{"compound": "wurtzite GaN", "space_group": "P63mc", "system": "vacancy of Ga next to a vacancy of N, charge +2, spin 1, about Cs symmetry, nucleus: Ga with 4 N at 1.87 to 1.97 Å, 4.67 Å from the atom with the most spin", "method": "PBEsol on HSE06 geometries", "remark": "the isotropic part lacks core polarization", "isotropic hyperfine parameter a(⁶⁹Ga) [MHz]": -17.4, "anisotropic part (A∥ − a_iso)/2 of the ⁶⁹Ga hyperfine interaction [MHz]": 1.58}